Simulation summary

At the r²SCAN level, the point defect Cd_{Zn} in BaLaZn2Si2 (P-3m1, no. 164) (substituted fraction x = 1/8) shows a density of states within about 0.4 eV of the Fermi level of 0.474 states/eV per atom. According to optB86b-vdW, Al substituting for Si (next to 6 Fe, 1 Ir and 6 Si) in Fe3IrSi4 (R3) (1 in 16) has a density of states within about 0.4 eV of the Fermi level of 0.773 states/eV per atom, a spin polarisation near the Fermi level of -3.30 %, a net spin moment of the cell of 6.141 μB and a largest spin moment on one atom of 0.858 μB. At the vdW-DF-cx level, MgLa2YO (P4/mmm) shows a density of states within about 0.4 eV of the Fermi level of 0.866 states/eV per atom. At the BEEF-vdW level, a neutral Ti-on-Nb antisite in TiNb4C4 (I4/m) (36-atom cell) shows a density of states within about 0.4 eV of the Fermi level of 0.420 states/eV per atom. According to HSE06, Sr2ZrAlO6 (I4/mmm, no. 139) has a density of states within about 0.4 eV of the Fermi level of 0.364 states/eV per atom. At the r²SCAN level, the point defect Pt_{Ag} in Sr6AgCu (P-31c, no. 163) (substituted fraction x = 1/4) shows a density of states within about 0.4 eV of the Fermi level of 0.846 states/eV per atom. At the r²SCAN-L level, Sc substituting for Hf in HfNiAl5 (P4/mmm) (1 in 4) shows a density of states within about 0.4 eV of the Fermi level of 0.347 states/eV per atom. At the rVV10 level, In substituting for Zr in Zr2TiSe6 (P-3m1) (1 in 8) shows a density of states within about 0.4 eV of the Fermi level of 0.306 states/eV per atom.